Calculated properties

formula & space group & system & theory & remark & result \\
\hline
low-density non-crystalline InGaZnO$_4$ (mass density 5.53 g/cm³) & - & O atom (neighbours Ga at 1.88 Å (which has 4 O), In at 2.04 Å (4 O), In at 2.07 Å (5 O); 2.35 Å from the defect) at an O vacancy (charge +2; the missing O was bonded to 2 In and 1 Ga; nearest metals In at 2.1 Å, In at 2.5 Å, Ga at 2.6 Å, Ga at 3.2 Å and Zn at 3.6 Å), 1 eV smearing, energy calibration from the experimental ZnO peak position & LAK with a full core hole on r2SCAN geometries & not checked against measurements; a learned potential made the glass; includes a lasting rearrangement of the glass & O K-edge absorption intensity at the top of peak 1 of 5 (as a cross section) 0.94 Mb; oxygen K-edge photoabsorption cross section at peak 2 of 5 1.05 Mb; σ$_{peak}$ (O K-edge XAS, peak 3 of 5) 0.62 Mb; cross section at the 4th of 5 maxima in the O K-edge XANES 0.51 Mb; cross section at the 5th of 5 maxima in the O K-edge XANES 0.43 Mb \\
non-crystalline In-Ga oxide of metal composition In:Ga = 2:1 & - & O atom (bonded to 3 In and 1 Ga; 2.49 Å from the defect) at an O vacancy (charge +2; the missing O was bonded to 2 In and 1 Ga; nearest metals Ga at 2.0 Å, In at 2.2 Å, In at 2.6 Å, In at 3.0 Å and Ga at 3.4 Å) & DFT-r2SCAN & not checked against measurements; a learned potential made the glass; without the cell's charged background, about 0.2 eV higher per unit of positive charge; with the core hole its sign may differ & O 1s binding energy shift in the initial-state approximation, relative to the O mean in the pristine film 0.38 eV; O 1s binding energy shift in the initial-state approximation, relative to the same atom without the defect 0.16 eV \\
thermal ALD cycle MoO$_2$Br$_2$ / purge / H$_2$O / purge for Mo on Mo(111) & - & doses: 10 Pa for 2 s then 100 Pa for 10 s, with 5 s purges & a mean-field microkinetic model on r2SCAN+rVV10//rev-vdW-DF2 (worse than guessing on published processes) & this model missed its lab check; a real surface may go on oxidising; saturation is unsure, as dense layers rebuild the surface; no growth of Mo, with solid MoO2 favoured; that may be false, as this functional puts deposition too far uphill & net Mo GPC at 100 °C 0.00 atoms/nm²; net Mo GPC at 200 °C 0.00 atoms/nm²; net Mo GPC at 300 °C 0.00 atoms/nm²; net Mo GPC at 400 °C 0.00 atoms/nm² \\
Ni substituting for Al at the Σ5 (310)[001] symmetric tilt grain boundary in IrAl with the CsCl structure & - & area per solute atom of 0.85 nm² & DFT-r2SCAN & not checked against measurements & minimum segregation energy over all sites, relative to a substitutional site in bulk IrAl (negative if bound) -0.28 eV \\
gaseous YCl2(NMe3) & - & name: dichloro(trimethylamine)yttrium & ωB97M-V//ωB97X-D3(BJ) & not checked against measurements & adiabatic electron affinity 0.61 eV \\
3C-silicon carbide & - & Cr at the Si position, 3C polytype, charge +1, spin 1/2, about D2d symmetry, nucleus: Si with 4 C at 1.88 to 1.92 Å, 3.09 Å from the atom with the most spin, mean of 4 alike & DFT-HSE06 & the isotropic part lacks core polarization & ²⁹Si isotropic hyperfine coupling constant -4.24 MHz; anisotropic part b of the silicon-29 hyperfine interaction (where A∥ = a + 2b) 0.83 MHz \\
gallium nitride (GaN) & - & Ag at the Ga position, charge -2, atom: N with 3 Ga at 1.86 to 1.87 Å and 1 Ag at 2.26 Å, 2.3 Å from the defect & DFT-r2SCAN & - & ground-state partial charge on nitrogen from Bader analysis -1.58 e; Δq$_{Bader}$(N) relative to the pristine bulk 0.03 e \\
zircon (ZrSiO$_4$) & - & B at an interstitial site & r2SCAN with HSE06 band edges & a lower state may be missing; a charge may not be stable & ZPL (h⁺ capture at q = -2) 5.39 eV; Franck-Condon shift d$_{FC}$ for capture of a hole by a center of charge -2 1.30 eV; emission FWHM at 300 K for hole capture in charge state -2 0.76 eV \\
surface reaction cyclo[CH$_2$CH$_2$CH$_2$CH$_2$CH]* -> cyclo[CH$_2$CH$_2$CH$_2$CHCH]* + H* on the (131) face of C54 TiSi$_2$, Si/Ti-terminated, in the a < b < c setting & - & - & harmonic transition-state theory on optB88-vdW//rev-vdW-DF2 & the same calculation in rev-vdW-DF2 missed its lab check on barriers & 200 °C forward rate constant, log10(k/s⁻¹) 8.2; 300 °C forward rate constant, log10(k/s⁻¹) 9.3; 400 °C forward rate constant, log10(k/s⁻¹) 10.1; lg(k$_{rev}$/s⁻¹) at 300 °C, site-normalised, unit coverages 10.4 \\
the reaction Pt(CH3)2(cod)(g) + CH3CH(CH3)OH(g) → Pt(s) + CH3C(CH3)O(g) + 5 C2H2(g) + 5 H2(g) & - & cod: 1,5-cyclooctadiene & ωB97M(2) with measured sublimation enthalpies & the same calculation in ωB97M-V missed its lab check & enthalpy of reaction at 298 K 11.66 eV \\
a shorted capacitor of polar (Pca21) Hf0.5Zr0.5O2 (001) between Mo(110) electrodes & - & 8 cation planes thick, ordered alloy, bcc Mo strained to fit the film, abrupt single-domain model, polarization counted from cubic fluorite, with Zn in place of all the outermost cations and 1 O removed for each outermost cation at its top interface, polarized toward the top interface & PBEsol on r2SCAN+rVV10 geometries & not checked against measurements; the film became distorted at an interface & out-of-plane internal field E$_{int}$ in the film (positive if parallel to the polarization) 0.4 MV/cm \\
α-quartz silica & - & defect pair of H at an interstitial site and Ge at the Si position, spin magnetic moments of 0 and 1 μB in charge states +1 and 0, respectively & DFT-HSE06 & it has rearranged away from the named sites; one charge is never the lowest (negative U); one vibration describes it poorly; such values missed their lab check & Huang–Rhys factor for lattice relaxation after the charge-state change 0 → +1, evaluated in charge state +1 84; ħω_eff, charge state q = +1, along the +1/0 configuration coordinate 35 meV; Huang–Rhys factor for lattice relaxation after the charge-state change +1 → 0, evaluated in charge state 0 72; ħω_eff, charge state q = 0, along the +1/0 configuration coordinate 29 meV; emission FWHM at 0 K for hole capture in charge state 0 0.57 eV \\
gas-phase reaction Si(CH$_3$)$_4$ + CH$_3$OH → Si(CH$_3$)$_3$(OCH$_3$) + CH$_4$ & - & - & ωB97X-D3(BJ) & - & r(Si–O) for the bond formed in the first product 1.66 angstrom; Mayer bond order of the new Si-O bond in the first product 1.12; Hirshfeld charge of Si in the first product 0.43 e; H-C bond length in the second product (bond formed by the reaction) 1.10 angstrom; MBO of the newly formed H–C bond in product 2 1.00 \\
palladium (Pd) & Fm$\bar{3}$m & Br at an interstitial site, HBr/H$_2$ atmosphere at 1 bar per gas, in the absence of compound formation & RPBE on rescaled r2SCAN geometries & not checked against measurements; run without spin, though r2SCAN would give the crystal moments; the small cell strains the interstitial, raising its energy & log10 of the equilibrium concentration of dissolved Br in atoms per host atom at 100 °C -66.7; log10 of the equilibrium concentration of dissolved Br in atoms per host atom at 400 °C -39.5; log10 of the equilibrium concentration of dissolved Br in atoms per host atom at 800 °C -26.7 \\
($\bar{1}$11)-oriented monoclinic HfO$_2$ after surface hydroxylation (2.3 × 10¹⁴ terminal and 2.3 × 10¹⁴ bridging OH groups/cm²) & - & C atom (in C4H12NSi; bonded to 3 H and C; one of 2 alike) of the adsorbed product of the step O-H* + SiH2(NEt2)2 → O-SiH2(NEt2)* + HNEt2, θ = 0.76 nm⁻² & r2SCAN on r2SCAN+rVV10 geometries & the product may have lower forms & Bader effective charge of carbon in the ground state 0.01 e; Bader atomic charge q(C) in the core-hole final state, hole charge counted -1.10 e; Bader electrons gained by the adsorbate upon core-hole creation (overestimates the charge transfer) 0.11 \\
gallium phosphide (GaP) & - & defect pair of the Ga vacancy and N at the P position, charge -1, spin 1, about C3v symmetry, nucleus: Ga with 4 P at 2.36 to 2.39 Å, 2.36 Å from the atom with the most spin, mean of 6 alike & r2SCAN on HSE06 geometries & - & integrated spin magnetization in the atom's Voronoi volume 0.017 electrons \\